Computed values

With EAM (force field), we obtain for PtAg₃ (I4/mmm) a shear modulus (Hill average) of 45.15 GPa, a Young's modulus (Hill average) of 122.8 GPa, an elastic constant C11 of 180.7 GPa, an elastic constant C12 of 125.7 GPa, an elastic constant C13 of 130.5 GPa and an elastic constant C33 of 183.1 GPa.
Calculations on the (11-20) surface of SrMgPd2 (R-3m) (9.0 Å film) with BLYP yield a work function of 3.19 eV.
Calculations on the La₅IrGa₂(010) surface (Pbam) (thickness t = 12.1 Å) with r²SCAN yield a mean distance to the nearest neighbour of 2.955 Å, a distance between the film's outermost nuclei of 10.99 Å and a shortest distance between two atoms of 2.703 Å.
With PET-OMat-S (machine-learned potential), we obtain for the HfNiP(112̄0) surface (P6₃/mmc) (thickness t = 7.4 Å) a surface energy of 1.96 J/m².
Calculations on Cu substituting for Mn (site 3 of 3) in La2Mn3RhP4 (P-4m2) (1 in 9) with optB88-vdW (remark: doubtful: it includes the strain energy of another functional's geometry) yield a substitution energy of 2.29 eV.
With GGA-PBEsol, we obtain for the TiIr₂In(110) surface (P4/mmm) (thickness t = 10.5 Å) a calculated band gap of 0.00 eV.
With LDA, we obtain for Hf₄BN₂ (Cmcm) a density of states within about 0.4 eV of the Fermi level of 0.394 states/eV per atom.
Calculations on CoO₈Cl₂ (R3̄) with HSE06 (remark: doubtful: it includes the strain energy of another functional's geometry) yield an energy of formation of -0.15 eV per atom.
Calculations on SrCaSO (I4₁md) with GGA-PBEsol yield a hole mass (harmonic mean over directions) of 0.906 m_e and a highest zone-centre vibration of the computed cell of 386.5 cm⁻¹.
Calculations on Fe_Ga (q = 0) (next to 5 Fe, 5 Ga and 2 Sc) in ScFe₅Ga₇ (Imm2) (26-atom cell, chemical potentials of the pure elements) with HSE06 (remark: doubtful: it includes the strain energy of another functional's geometry) yield a defect formation energy of 0.15 eV.
With r²SCAN+rVV10, we obtain for Au_Ag in Ca₄MgAg (P4/mmm) (substituted fraction x = 1/4) a density of states within about 0.4 eV of the Fermi level of 0.835 states/eV per atom.
Calculations on Pd_La (q = 0) (next to 12 Si) in La₂PdSi₃ (P6/mmm) (supercell size: 24 atoms) with r²SCAN yield a density of states within about 0.4 eV of the Fermi level of 0.423 states/eV per atom.